crystal  symmetry  case  method  result
monoclinic Ag2B2Te3Se  C2, monoclinic  -  DFT (r2SCAN)  electron band mass 0.24 m₀
tetragonal Pd5ZnAs  P4/mmm, tetragonal  on the lattice of MgPd5As  DFT (r2SCAN)  D(E) averaged from about 0.2 eV below to about 0.2 eV above E_F 0.374 states/eV per atom